DFT results

crystal  symmetry  system  functional  remark  substitution energy [eV]
GaNaO₂  I-42d  point defect Mg_{Na}, 1 in 8  PET-OMAD-S (machine-learned potential)  -  -0.31
Sn₆AuCo  R-3  point defect Pd_{Au}, 1 in 4  PET-OMat-S (machine-learned potential)  -  -0.34
GaIn₃O₆  R-3  point defect Zn_{Ga} (site 2 of 2), 1 in 4  r2SCAN+D3(BJ)-ATM  -  3.28
Hf₆BGe₂  P31m  point defect Ta_{Hf} (14-fold site), 1 in 18  HSE06  -  -0.13
SnHf₂Se₆  -  vanadium-for-Sn substitution in a sheet, 1 in 4  r2SCAN  -  -1.18
PdSO₄  C2/c  point defect P_{O} (site 2 of 2), 1 in 32  PBEsol  -  2.87
monoclinic BiBaO₃  C2/m  point defect Mn_{Bi} (site 1 of 2), 1 in 6  PBEsol  -  -1.39
AuFe₄Zr  F-43m  point defect Al_{Fe}, 1 in 16  OFR2  doubtful: it includes the strain energy of another functional's geometry  -0.61
CuBa₂TeO₆  I4/mmm  point defect Nb_{Te}, 1 in 4  TM  doubtful: it includes the strain energy of another functional's geometry  -4.59
InSb-IV  Cmcm  point defect Se_{In} (site 1 of 2), 1 in 12  PBEsol  -  0.11
HfSe₃  P2₁/m  point defect La_{Hf}, 1 in 8  r2SCAN+D3(BJ)  -  -0.26
SnZnAgZr  Pmmm  point defect Cd_{Sn}, 1 in 8  HSE06  -  0.79
Mo₃NbS₂Se₆  P-6m2  point defect As_{Se} (site 3 of 3), 1 in 18  r2SCAN+D3(BJ)  -  1.52
Al₂Ga₂P₃Sb  Pm  point defect Zn_{Ga} (next to 3 P and 1 Sb), 1 in 8  r2SCAN  -  0.57
fluorite-type Al₂Pt  -  point defect Cd_{Pt}, 1 in 16  HSE06  doubtful  3.33
CuKSe  P6₃/mmc  point defect As_{Se}, 1 in 8  PBEsol  -  1.26